Computed values

When Cs2PtH6 (Fm-3m) is measured, a = 8.95 Å. DFT-PBEsol predicts that Cs₂PtH₆ [No. 225] has an a of 8.835 Å, a density of 4.497 g/cm^3, an average nearest-neighbor distance of 1.984 Å and a shortest nearest-neighbor distance of 1.644 Å. DFT-r2SCAN gives the point defect v_N⁰ (next to 3 Nb and 3 Zr) in Hf₂Zr₂NbN₅ [No. 160] (supercell size: 40 atoms) a density of states N(E) averaged over approximately EF ± 0.4 eV of 0.326 states/eV per atom.